Within rev-vdW-DF2, an adatom of Cl on free-standing monolayer SnS (puckered) is found to have a most stable charge with Fermi level in mid gap of -1 e.
Within HSE06 on r2SCAN geometries, a Ga atom (neighbours O at 1.78, 1.84, 1.87 and 1.90 Å; nearest metal In at 2.98 Å; 2.31 Å from the defect) at interstitial H (charge +1; as a hydroxyl; nearest metals Ga at 2.3 Å, Zn at 2.6 Å, Zn at 2.8 Å, Ga at 3.3 Å and In at 3.5 Å) in amorphous InGaZnO4 of low density (5.24 g/cm³) (remark: such values missed their lab check; a learned potential made the glass) is found to have a quadrupole coupling C_Q of ⁷¹Ga of 20.1 MHz and a field-gradient asymmetry η of 0.51.
Within ωB97M-V with measured sublimation enthalpies, the reaction Ru(EtCp)(dmpd)(g) + chd(g) → Ru(s) + cyclo[C(CHCH3)CHCHCHCH](g) + cyclo[CH2CH2CH2CH2CHCH](g) + 2 CH3CCH(g) + 1/2 C2H4(g) (chd: 1,3-cyclohexadiene, dmpd: 2,4-dimethylpentadienyl) (remark: this method missed its lab check) is found to have a reaction enthalpy at 298 K of 3.22 eV.
Within r2SCAN+rVV10, a Sn atom (in C8H26N4Sn; bonded to 4 N, and to O of the surface) of reacted Sn(NMe2)4 (turned into C8H26N4Sn (with H2 from the slab, on O)) on hydroxylated α-quartz SiO2(0001) (9.7 geminal OH/nm²) (θ = 0.70 nm⁻²) (remark: other products may be lower) is found to have a shortest bond length Sn-N of 2.01 Å, a longest bond length Sn-N of 2.32 Å, a bond length Sn-O (to the surface) of 2.05 Å and a height above the adsorbate-free surface's top heavy atom of 2.1 Å.
Within PBEsol at r2SCAN's lattice, C on Si's site next to interstitial Cr in diamond cubic Si in Fd-3m (charge 0, Cs symmetry, local vibrational mode: the highest of 2 found about its light atoms) (remark: further local modes may be missing) is found to have a harmonic wavenumber (64-site cell, one k-point) of 705 cm-1.
The reaction EtSH → C2H5S* + H* (by C-H scission; EtSH = ethanethiol) on bare Mo(110) (1.12 nm² cell) was studied in optB88-vdW//r2SCAN+rVV10 (remark: r2SCAN+rVV10 missed its lab check on barriers), where its activation barrier (from the adsorbed state) equals 0.76 eV and its transition-state energy (relative to the separated reactants) equals -0.93 eV.
A molybdenum-on-hafnium substitution (MoHf) in monoclinic hafnia in No. 14 (defect charge -1, electron spin 3/2, point symmetry ~C1) was studied in HSE06, where its net spin on all the Hf atoms equals 0.06 electrons, its net spin on all the Mo atoms equals 2.44 electrons and its net spin on all the O atoms equals 0.49 electrons.